First-principles data

PBEsol on HSE06 geometries gives the v_B–v_N pair in h-BN (P6₃/mmc) (at the measured lattice, charge -1, spin 1/2, about C2v symmetry, nucleus: B with 3 N at 1.39 to 1.47 Å, 1.39 Å from the atom with the most spin, mean of 2 alike) a ¹¹B Fermi contact term A_iso of -4.03 MHz, a ¹¹B anisotropic hyperfine constant b (A∥ = a + 2b) of 3.20 MHz, a ¹¹B quadrupolar coupling constant CQ of 3.34 MHz and a net spin within the atom's Voronoi cell of 0.001 electrons.
PBEsol on HSE06 geometries predicts that a B_Al center in AlN (charge +1, spin 1/2, about Cs symmetry, nucleus: B with 3 N at 1.53 Å, part of the defect, 2.7 Å from the atom with the most spin) has a ¹¹B Fermi contact term A_iso of 1.81 MHz, a ¹¹B anisotropic hyperfine constant b (A∥ = a + 2b) of 0.64 MHz, a ¹¹B quadrupolar coupling constant CQ of 3.42 MHz and a net spin within the atom's Voronoi cell of 0.003 electrons.
DD-PBE0 on HSE06 geometries predicts that the B_Si–B_Si pair in 4H-SiC (4H polytype, charge -1, spin 1/2, on the hexagonal site of Si and the hexagonal site of Si, about C1 symmetry, nucleus: B with 3 C at 1.65 to 1.66 Å, part of the defect, 2.5 Å from the atom with the most spin) has a ¹¹B Fermi contact term A_iso of -2.24 MHz, a ¹¹B anisotropic hyperfine constant b (A∥ = a + 2b) of 3.18 MHz, a ¹¹B quadrupolar coupling constant CQ of 3.72 MHz and a net spin within the atom's Voronoi cell of 0.047 electrons.
DD-PBE0 on HSE06 geometries predicts that B on Si's site next to interstitial F in alpha-quartz SiO2 (P3221) (charge -1, spin 1/2, about C1 symmetry, nucleus: B with 3 O at 1.36 to 1.37 Å, part of the defect, 3.24 Å from the atom with the most spin) has a ¹¹B Fermi contact term A_iso of -0.09 MHz, a ¹¹B anisotropic hyperfine constant b (A∥ = a + 2b) of 0.51 MHz, a ¹¹B quadrupolar coupling constant CQ of 3.49 MHz and a net spin within the atom's Voronoi cell of 0.000 electrons.